DFT results

Compound & Space group & System & Theory & Remark & Result \\
\hline
In₅Ag & I4/mcm, tetragonal & under 1 GPa pressure & HSE06 & - & mean atomic volume 25 Å3/atom \\
Ga₄RbCs₃H₄ & Pm, monoclinic & - & HSE06 & - & theoretical energy band gap 0.0 eV \\
Ga₄CdSb₄Se & R3m, rhombohedral & (0001) plane strained biaxially by +0.8% & HSE06 & - & mean atomic volume 29 Å3/atom \\
GaAg₂CuLa₄ & R3̄m, rhombohedral & - & SevenNet-l3i5 (machine-learned potential) & - & G_VRH 13.43 GPa; E_Hill 36.81 GPa; elastic constant C11 66.86 GPa; elastic constant C12 40.64 GPa; elastic constant C13 35.44 GPa; elastic constant C33 69.18 GPa \\
VNb₈ & I4/mmm, tetragonal & - & r2SCAN-L & - & density of electronic states g(E) within roughly 0.2 eV on either side of the Fermi level 1.522 states/eV per atom \\
GaCuRbF₆ & P312, trigonal & - & MS-B86bl & - & net spin moment 0.1 μ_B/atom \\
HfSiGe₂ & Amm2, orthorhombic & - & HSE06 & - & theoretical energy band gap 0.0 eV \\
Ag₂SrBaTe₂F₂ & P4mm, tetragonal & - & LDA & - & formation energy per atom -2.1 eV per atom \\
Ge2SiN4 & I-42d & - & PBEsol & - & theoretical direct band gap 2.679 eV \\
Li₈AuCu & I4₁/a, tetragonal & +1% biaxial (001) strain at constant perpendicular cell length & HSE06 & - & theoretical energy band gap 0.0 eV \\
LuZnPO & R-3m & - & MACE-MPA-0 (machine-learned potential) & - & G_VRH 53.34 GPa; E_Hill 137.8 GPa; elastic constant C11 190.0 GPa; elastic constant C12 75.60 GPa; elastic constant C13 65.40 GPa; elastic constant C33 197.2 GPa \\
HfPd₆Ge₄ & P6̄m2, hexagonal & fixed Ni₆HfGe₄ cell & r2SCAN & - & elastic constant C33 483.4 GPa; elastic constant C44 127.8 GPa; Poisson's ratio ν_H in the Hill approximation 0.399; longitudinal wave velocity of the polycrystalline aggregate 6.426 km s⁻¹; polycrystalline transverse sound velocity 2.631 km s⁻¹; Θ_D (elastic) 377.5 K \\
FeCoAl & I4mm & - & PBEsol & - & magnetocrystalline anisotropy energy density (positive for an easy axis) 1.375 MJ/m³; atomic orbital magnetic moment (most magnetic element) 0.045 μ_B; Poisson's ratio ν_H in the Hill approximation 0.281; longitudinal wave velocity of the polycrystalline aggregate 6.383 km s⁻¹; polycrystalline transverse sound velocity 3.525 km s⁻¹; Θ_D (elastic) 519.7 K \\
GaCr₇ & I4/mmm, tetragonal & - & PBEsol & doubtful & bulk modulus K 135 GPa \\
Ir7RhNi2 & P3m1 & -1.5% uniaxial strain along [0001] & r2SCAN & - & mean atomic volume 13 Å3/atom \\
Ni₅Au₃ & I4̄m2, tetragonal & - & MACE-MPA-0 (machine-learned potential) & - & elastic constant C44 73.99 GPa; Poisson's ratio ν_H in the Hill approximation 0.346; longitudinal wave velocity of the polycrystalline aggregate 4.155 km s⁻¹; polycrystalline transverse sound velocity 2.016 km s⁻¹; Θ_D (elastic) 282.7 K \\
CdSnBi2 & Fm-3m & at 1.5 GPa & PBEsol & - & mean atomic volume 27 Å3/atom \\
PbAlTe₃ & P3̄1m, trigonal & - & LDA & doubtful: it includes the strain energy of another functional's geometry & formation energy per atom -0.1 eV per atom \\
IrNbBa₂O₆ & Fm3̄m, cubic & - & BLYP & doubtful & electron effective mass m* 0.40 mₑ \\
W₂MoS₄Se₂ & P3̄m1, trigonal & - & GFN1-xTB (tight binding) & - & density of electronic states g(E) within roughly 0.2 eV on either side of the Fermi level 0.428 states/eV per atom \\
TaLiS₃ & Pnma, orthorhombic & - & r2SCAN & - & theoretical direct band gap 0.506 eV \\
Ga2S2Te & I41md & -2% biaxial strain in the (110) plane & PBEsol & - & directional harmonic mean hole mass ⟨1/m_h*⟩⁻¹ 0.457 mₑ; ΔE vs. the undeformed cell 3.932 meV atom⁻¹; average in-plane stress (σ_xx + σ_yy)/2 (tensile > 0) -1.166 GPa \\
In₄Ag & R3̄m, rhombohedral & - & MACE-MPA-0 (machine-learned potential) & - & G_VRH 4.93 GPa; E_Hill 14.14 GPa; elastic constant C11 41.46 GPa; elastic constant C12 30.06 GPa; elastic constant C13 34.82 GPa; elastic constant C33 43.23 GPa \\
CrTaTi & Imma, orthorhombic & - & PBEsol & - & density of electronic states g(E) within roughly 0.2 eV on either side of the Fermi level 0.899 states/eV per atom; G_VRH 64.11 GPa; E_Hill 173.5 GPa; Poisson's ratio ν_H in the Hill approximation 0.353; longitudinal wave velocity of the polycrystalline aggregate 5.195 km s⁻¹; polycrystalline transverse sound velocity 2.478 km s⁻¹ \\